First-principles data

| crystal | space group | method | result | expt. |
|---|---|---|---|---|
| LiSr3TaO6 | R-3c | r2SCAN+D3(BJ) | elastic stiffness c33 190.7 GPa; elastic stiffness c44 46.56 GPa; ν_VRH 0.278; polycrystalline longitudinal sound velocity 5.478 km/s; polycrystalline transverse sound velocity 3.036 km/s; elastic Debye temperature θD 418.4 K | - |
| KC | I41/acd | DFT (PBEsol) | elastic stiffness c33 37.45 GPa; elastic stiffness c44 6.73 GPa; ν_VRH 0.318; polycrystalline longitudinal sound velocity 4.417 km/s; polycrystalline transverse sound velocity 2.283 km/s; elastic Debye temperature θD 258.0 K | - |
| ordered In0.5Ga0.5Se | P4/mmm | DFT (PBEsol) | elastic stiffness c33 108.8 GPa; elastic stiffness c44 17.37 GPa | - |
| Al4P2AsSb | P-42m | r2SCAN meta-GGA | elastic stiffness c33 116.6 GPa; elastic stiffness c44 56.22 GPa; ν_VRH 0.257; theoretical Vickers hardness (Hv, empirical model) 6.666 GPa; polycrystalline longitudinal sound velocity 6.407 km/s; polycrystalline transverse sound velocity 3.664 km/s | - |
| Th2Pd | I4/mcm | DFT (PBEsol) | elastic stiffness c33 118.6 GPa; elastic stiffness c44 28.96 GPa; ν_VRH 0.382; polycrystalline longitudinal sound velocity 3.177 km/s; polycrystalline transverse sound velocity 1.391 km/s; elastic Debye temperature θD 158.9 K | - |
| IrO2 | P42/mnm | DFT (PBEsol) | elastic stiffness c33 667.1 GPa; elastic stiffness c44 112.2 GPa | - |
| B13Ge2 | R-3m | DFT (PBE) | elastic stiffness c33 311.6 GPa; elastic stiffness c44 81.76 GPa; ν_VRH 0.216; polycrystalline longitudinal sound velocity 9.278 km/s; polycrystalline transverse sound velocity 5.585 km/s; elastic Debye temperature θD 872.9 K | - |
| CaPbHf2O6 | P4/mmm | DFT (PBEsol) | elastic stiffness c33 371.5 GPa; elastic stiffness c44 50.56 GPa; ν_VRH 0.298; polycrystalline longitudinal sound velocity 5.829 km/s; polycrystalline transverse sound velocity 3.127 km/s; elastic Debye temperature θD 435.4 K | - |
| Sr2InSbO6 | P4/mmm | r2SCAN meta-GGA | elastic stiffness c33 263.8 GPa; elastic stiffness c44 52.35 GPa; ν_VRH 0.278; polycrystalline longitudinal sound velocity 6.385 km/s; polycrystalline transverse sound velocity 3.539 km/s; elastic Debye temperature θD 490.1 K | - |
| ordered LiCl0.2Br0.8 | I4/mmm | PBEsol+D3 | elastic stiffness c33 67.30 GPa; elastic stiffness c44 22.82 GPa; ν_VRH 0.206; polycrystalline longitudinal sound velocity 4.331 km/s; polycrystalline transverse sound velocity 2.636 km/s; elastic Debye temperature θD 325.3 K | - |
| InGa2Al3As6 | P31m | r2SCAN meta-GGA | elastic stiffness c33 153.4 GPa; elastic stiffness c44 34.05 GPa; ν_VRH 0.256; theoretical Vickers hardness (Hv, empirical model) 6.294 GPa; polycrystalline longitudinal sound velocity 5.263 km/s; polycrystalline transverse sound velocity 3.014 km/s | - |
| h-BN | P63/mmc | DFT-LDA | elastic stiffness c33 29.55 GPa; elastic stiffness c44 4.32 GPa; ν_VRH 0.221 | C33 = 32 GPa (hexagonal), C44 = 2.52 GPa (hexagonal, pyrolytic), Poisson's ratio = 0.1 (hexagonal, ceramic, hot isostatically pressed, porosity up to 2%) |